Computed values

PBEsol on HSE06 geometries gives substitutional N on the O site next to substitutional Na on the Mg site in rock-salt magnesia (charge 0, spin 1, about C2v symmetry, nucleus: Mg with 5 O at 1.99 to 2.09 Å and 1 N at 2.19 Å, 2.19 Å from the atom with the most spin) (remark: the isotropic part lacks core polarization) a ²⁵Mg isotropic hyperfine coupling constant of 0.30 MHz and an axial component b of the ²⁵Mg hyperfine tensor (A∥ = A_iso + 2b) of -0.82 MHz.